First-principles data

r²SCAN gives monoclinic Ba$_2$Cd(BO$_3$)$_2$ (C2/m) a total magnetic moment per atom of 0.0 Bohr magnetons per atom.
r²SCAN predicts that LaGaAl3 (I4mm) has a formation energy from the elements of -0.5 eV/atom.
r2SCAN+rVV10 predicts that orthorhombic InGa$_2$N$_3$ (Cmc2$_1$) has a bulk modulus of 180 GPa.
r²SCAN predicts that YSc2O4 (Cmcm) has a mass per unit volume of 4.86 g/cm³, an energy relative to competing phases of 32 meV/atom, an E$_{coh}$ per atom of 7.01 eV/atom and a density of states at the Fermi level of 0.14 per eV per atom.